Computed values

crystal & system & method & remark & mean d(C-Ti) of the bonds to the surface [Å] & mean d(N-Ti) of the bonds to the surface [Å] & mean Bader charge summed over the atoms of a molecule's largest adsorbed fragment [e] & dipole moment change per cell with respect to the uninhibited surface (positive end outward = positive) [e Å] \\
\hline
clean TiN(100) & inhibitor layer of (dimethylamino)trimethylsilane (bound by SiMe3(NMe2) → SiC5H14N* + ½ H2), lateral cell area 1.78 nm², 0.6 molecules per square nanometre & r2SCAN+rVV10 & its electronic state is in doubt; this layer may not form & 2.21 & 2.41 & -0.61 & 0.04 \\